DFT results

According to PBEsol, a neutral Sb vacancy (next to 1 Ga and 3 In) in In2GaSb3 (P3m1) (24-atom cell) has a density of states within about 0.4 eV of the Fermi level of 0.165 states/eV per atom.
At the MS2 level, Al2CoRu (Fm-3m, cubic) (remark: doubtful) shows a density of states within about 0.4 eV of the Fermi level of 0.330 states/eV per atom.
According to r2SCAN, a neutral B interstitial in InC (Fm-3m) (32-atom cell) has a density of states within about 0.4 eV of the Fermi level of 0.481 states/eV per atom.
According to PBE+D3(BJ), a neutral missing sulfur atom (next to 2 Ge and 1 Sn) in Ge2S4Se4SiSn (Pm, monoclinic) (supercell of 24 atoms) (remark: doubtful) has a density of states within about 0.4 eV of the Fermi level of 0.156 states/eV per atom.
At the LDA level, As substituting for Si in Zr5C3Si2 (C2/m) (1 in 6) shows a density of states within about 0.4 eV of the Fermi level of 0.335 states/eV per atom.
According to r2SCAN, C4Mo3W (P6_3/mmc, hexagonal) has a density of states within about 0.4 eV of the Fermi level of 0.330 states/eV per atom.
At the PBE level, C4Hf7N4Ti (Pmm2, orthorhombic) shows a density of states within about 0.4 eV of the Fermi level of 0.193 states/eV per atom.
At the PBEsol level, a neutral missing silicon atom (next to 2 Co and 2 Ni) in Co3NiSi8 (Cmmm, orthorhombic) (supercell of 24 atoms) shows a density of states within about 0.4 eV of the Fermi level of 0.383 states/eV per atom.
At the optB88-vdW level, neutral antisite tungsten on the selenium sublattice (next to 3 Nb) in NbSe4W (P-6m2, hexagonal) (supercell of 24 atoms) shows a density of states within about 0.4 eV of the Fermi level of 0.222 states/eV per atom.
At the RPBE level, Sn substituting for As in rock-salt LaAs (Fm-3m) (6.25% Sn) (remark: doubtful) shows a density of states within about 0.4 eV of the Fermi level of 0.252 states/eV per atom.
According to PBE, a titanium substitutional on tantalum (site 2 of 4) in N3Ta2V (P3, trigonal) (Ti doping level: 8.33%) has a density of states within about 0.4 eV of the Fermi level of 0.173 states/eV per atom.
According to PBEsol, NiCo2Si6 (P-3m1) has a density of states within about 0.4 eV of the Fermi level of 0.256 states/eV per atom.
According to r2SCAN, a neutral O vacancy (next to 1 Ga) in InGaCuO4 (R3m) (28-atom cell) (remark: doubtful) has a density of states within about 0.4 eV of the Fermi level of 0.249 states/eV per atom and a spin polarisation near the Fermi level of -75.26 %.
According to WC, a nitrogen substitutional on fluorine in Ag2F (P-3m1, trigonal) (1 of 9 replaced) (remark: doubtful) has a density of states within about 0.4 eV of the Fermi level of 0.196 states/eV per atom.
According to optB88-vdW, Co7Ir3 (P3m1, trigonal) has a density of states within about 0.4 eV of the Fermi level of 1.165 states/eV per atom, a spin polarisation near the Fermi level of -18.40 % and a largest spin moment on one atom of 1.594 μB.
At the PBEsol level, a sulfur substitutional on antimony (next to 1 Cd and 3 Sn) in CdSb2Sn (R3m, rhombohedral) (1 of 14 replaced) shows a density of states within about 0.4 eV of the Fermi level of 0.299 states/eV per atom.